Bi2Te3 [R-3m], nanosheet, 2 monolayers | PET-OMAD-S+D3(BJ) (machine-learned potential) | energy of cleavage: 0.7 J m-2
(010) Au3In2Sb surface [C2/m], slab thickness = 10.5 Å | PBEsol (remark: doubtful) | density of electronic states g(E) within roughly 0.2 eV on either side of the Fermi level: 0.372 states/eV per atom
NbMo [I41/amd] | PET-OMat-S (machine-learned potential) | heat of formation: -0.1 eV/atom
(110) Cs2PdF6 surface [Fm-3m], slab thickness = 9.5 Å | r2SCAN (remark: doubtful: it includes the strain energy of another functional's geometry) | surface energy: 0.2 J m-2